Computed values

Crystal & Case & Method & Remark & Initial mean ICOHP of intact O–Zr backbonds, surface O later bonded to 1 added H [eV] & Mean ICOHP of the intact O–Zr back bonds after modification, for surface O bonded to 1 added H [eV] \\
\hline
initially bare monoclinic ZrO2(-111), after adsorbing 10.5 HBr per nm² & 1.33 nm² cell & r2SCAN+rVV10 & a rebuilt layer, which a real surface needn't reach; from a provisional projection & -3.96 & -2.92 \\